DFT results

crystal  space group  case  theory  remark  result
CHNC on the Co/Si-terminated (110) surface of CoSi2  -  -  r²SCAN+rVV10//rev-vdW-DF2  the same calculation in rev-vdW-DF2 missed its lab check  formation energy relative to CH4(g), NH3(g) and H2(g) 3.79 eV
InGaZnO4 (amorphous)  -  O atom (bonded to 2 In and 2 Ga; 3.59 Å from the defect) at interstitial H (charge -1; as H on metal; nearest metals Ga at 1.7 Å, Zn at 1.7 Å, Zn at 2.7 Å, Ga at 3.3 Å and Ga at 3.3 Å)  LAK on r²SCAN geometries  such values missed their lab check; a learned potential made the glass; usually not the lowest form at this charge; includes a lasting rearrangement of the glass  ¹⁷O NMR quadrupolar coupling parameter C_Q 2.46 MHz
rhenium  P63/mmc  (11-20) cleavage, cut between atomic planes 1.38 Å apart  RPBE on rescaled r²SCAN geometries  not checked against measurements; in r2SCAN the structure is unstable, or nearly so, even before it's strained  relaxed W_sep (1×1 cell, total for the two surfaces) 5.85 J/m²; unrelaxed work of separation (both surfaces combined) 6.85 J/m²; peak cohesive stress in unrelaxed cleavage, approximated by the stress at r2SCAN's peak-stress opening 41.1 GPa
protonolysis reaction MoF5(g) + HCOOH(g) → Mo(HCOO)F4(g) + HF(g)  -  -  ωB97X-D3(BJ)  -  reaction entropy ΔS_r (298 K, 1 bar) -47.4 J/(mol K); ΔZPE_rxn -4.1 kJ mol⁻¹